compound	case	functional	remark	ΔE_ads relative to the clean surface (positive = weaker adsorption) [eV]
MoOCl4 on Cl-precovered Mo(110) (5.3 Cl/nm²)	slab area 1.12 × 10⁻¹⁴ cm² per cell	rev-vdW-DF2	this method missed its lab check on clean surfaces; the layer rearranges into a higher form than its reference, and a lower one may exist; it may split as it lands; an adsorbed state may be short-lived	1.52
H2 on Ru(0001) in the presence of preadsorbed Cp (1.3 × 10¹⁴ cm⁻²)	slab area 1.59 × 10⁻¹⁴ cm² per cell	RPBE//rev-vdW-DF2	the same calculation in rev-vdW-DF2 missed its lab check on clean surfaces; it may split as it lands; the clean surface's cell may differ in width	0.07